| Formula | Symmetry | System | Method | Result |
|---|---|---|---|---|
| (001)-oriented CaPtGe surface | P213 | film 9.6 angstroms in thickness | r²SCAN | surface energy γ 1.16 J/m^2 |
| CuNiIrS4 | Imma | - | vdW-DF-C09 | density of states within about 0.4 eV of the Fermi energy 0.513 states/eV per atom |